First-principles data

crystal & symmetry & functional & shear modulus G [GPa] & elastic modulus (E) [GPa] \\
\hline
Li2InBS3 & Pnma & r2SCAN+rVV10 & 16 & 43 \\
Ca2Cu2Zn & No. 71 & PBEsol & 18 & 48 \\
BeSi30N40 & No. 6 & r2SCAN & 134 & 340 \\
BaZn2(AsO4)2 & P21/c & r2SCAN & 19 & 51 \\
La2TaN2S2 & No. 139 & r2SCAN & 66 & 168 \\
ordered W0.875Mo0.125 & No. 166 & r2SCAN & 158 & 406 \\
Zr19Te20 & Pm & r2SCAN & 54 & 135 \\
Na2LiBiO4 & No. 13 & r2SCAN+rVV10 & 48 & 118 \\
KDyTe2 & No. 166 & r2SCAN+rVV10 & 21 & 52 \\
CrZr30TiO15N33 & P1 & r2SCAN & 93 & 241 \\
Mg6Pd5HfBr36 & No. 150 & r2SCAN & 6 & 16 \\
Rb2Sc9Te12 & No. 162 & r2SCAN & 20 & 49 \\
CsSc3ZrS6 & No. 11 & r2SCAN & 22 & 56 \\
Ba13W10O39 & No. 166 & r2SCAN & 70 & 178 \\
Hf4WC4N & No. 87 & r2SCAN+rVV10 & 202 & 490 \\
Li4IrPtGa2 & R3m & r2SCAN & 38.2 & 101 \\